Simulation summary

- amorphous Ge₁₈Sb₅Se₂₇Te₅₀: r2SCAN+rVV10 (remark: a learned potential made the glass) mass density 5.099 g cm⁻³, elastic modulus 17.9 GPa, mean coordination number 2.49, average bond distance 2.611 Å, per-atom formation energy -0.0281 eV/atom
- amorphous Ta₀.₇₁Y₀.₂₉O₂.₂₁: r2SCAN with HSE06's shift (remark: a learned potential made the glass) calculated Tauc bandgap E_g 4.88 eV, index of refraction (n) for 633 nm light 2.064
- amorphous Ta39Mg29Ti26Hf6 oxide: r2SCAN+rVV10 (remark: a learned potential made the glass) mass density 6.120 g cm⁻³, elastic modulus 114 GPa, average cation coordination 5.57, average bond distance 1.996 Å, per-atom formation energy -3.15 eV/atom
- amorphous Sn50Ga30In20 oxide: r²SCAN (remark: a learned potential made the glass) zero-frequency dielectric constant 14.2
- amorphous Si₀.₆₅Ba₀.₃B₀.₀₅OxNy (N/(N+O) = 0.62): r²SCAN (remark: a learned potential made the glass) zero-frequency dielectric constant 10.5
- amorphous Si₀.₇₈Y₀.₀₉Ca₀.₀₇Sr₀.₀₆OxNy (N/(N+O) = 0.17): r2SCAN with HSE06's shift (remark: a learned potential made the glass) calculated Tauc bandgap E_g 5.44 eV, index of refraction (n) for 633 nm light 1.638
- amorphous In₀.₄₇Ge₀.₂Sn₀.₁₇Al₀.₁₆O₁.₆₈₅: r²SCAN (remark: a learned potential made the glass) zero-frequency dielectric constant 13.6
- amorphous As₂₉Se₅₉Te₁₂: r2SCAN+rVV10 (remark: a learned potential made the glass) mass density 4.607 g cm⁻³, elastic modulus 15.2 GPa, mean coordination number 2.31, average bond distance 2.461 Å, per-atom formation energy 0.00347 eV/atom
- amorphous Al₀.₈₈Sc₀.₀₆Zr₀.₀₆OxNy (N/(N+O) = 0.29): r2SCAN with HSE06's shift (remark: a learned potential made the glass) calculated Tauc bandgap E_g 4.60 eV, index of refraction (n) for 633 nm light 1.880
- amorphous Zr₀.₆₅Si₀.₂₁Mg₀.₁₄O₁.₈₆: r2SCAN+rVV10 (remark: a learned potential made the glass) mass density 4.603 g cm⁻³, elastic modulus 122 GPa, average cation coordination 5.67, average bond distance 2.039 Å, per-atom formation energy -3.42 eV/atom
- amorphous Si₀.₅S₀.₅: r2SCAN with HSE06's shift (remark: a learned potential made the glass; this method failed a lab check: Tauc gap, between like materials) calculated Tauc bandgap E_g 2.21 eV
- amorphous As₁₅Sb₂₁Se₆₄: r²SCAN (remark: a learned potential made the glass) zero-frequency dielectric constant 16.5
- amorphous C₀.₅₈H₀.₄₂ (density 1.477 g/cm³): r2SCAN+rVV10 (remark: a learned potential made the glass) elastic modulus 56.3 GPa, mean coordination number 3.23, average bond distance 1.432 Å, per-atom formation energy 0.110 eV/atom, hydrostatic pressure P 0.94 GPa
- amorphous Si–C (50 at.% Si and 50 at.% C, density 2.720 g/cm³): r2SCAN+rVV10 (remark: a learned potential made the glass) elastic modulus 264 GPa, average bond distance 1.932 Å, per-atom formation energy 0.186 eV/atom, hydrostatic pressure P -11 GPa
- amorphous Pb₀.₄₉Te₀.₅₁O₁.₅₁: r2SCAN with HSE06's shift (remark: a learned potential made the glass) calculated Tauc bandgap E_g 3.45 eV, index of refraction (n) for 633 nm light 2.187
- amorphous La₀.₅Y₀.₅O₁.₅: r2SCAN with HSE06's shift (remark: a learned potential made the glass) calculated Tauc bandgap E_g 5.01 eV, index of refraction (n) for 633 nm light 2.031
- amorphous B₃₃Fe₅₈Zr₉: r²SCAN (remark: a learned potential made the glass) mass density 6.927 g cm⁻³, mean coordination number 11.5, average bond distance 2.453 Å, per-atom formation energy -0.0914 eV/atom
- amorphous Hf₀.₄₆Ta₀.₂₇Y₀.₁₆La₀.₁₁O₂: r2SCAN with HSE06's shift (remark: a learned potential made the glass) calculated Tauc bandgap E_g 4.93 eV, index of refraction (n) for 633 nm light 2.085
- amorphous Ta₀.₇₂Al₀.₂Ti₀.₀₈O₂.₂₆: r2SCAN+rVV10 (remark: a learned potential made the glass) mass density 6.619 g cm⁻³, elastic modulus 91.7 GPa, average cation coordination 5.27, average bond distance 1.921 Å, per-atom formation energy -3.06 eV/atom
- amorphous Ta₀.₅₂Ga₀.₂₅Pb₀.₂₃O₁.₉₀₅: r²SCAN (remark: a learned potential made the glass) zero-frequency dielectric constant 17.5
- amorphous Sn₀.₃₉In₀.₂₂Zn₀.₂₂Al₀.₁₇O₁.₅₈₅: r2SCAN with HSE06's shift (remark: a learned potential made the glass) index of refraction (n) for 633 nm light 2.004
- amorphous Ga₆Ge₃₃Se₄₄Si₁₇: r2SCAN+D3 (remark: a learned potential made the glass) ΔE_form -0.162 eV/atom
- amorphous In₀.₆Ge₀.₂₈W₀.₁₂O₁.₈₂: r²SCAN (remark: a learned potential made the glass) zero-frequency dielectric constant 12.9
- amorphous Si₀.₇₆C₀.₂₄ (density 2.550 g/cm³): r2SCAN+rVV10 (remark: a learned potential made the glass) elastic modulus 158 GPa, average bond distance 2.155 Å, per-atom formation energy 0.239 eV/atom, hydrostatic pressure P -2.4 GPa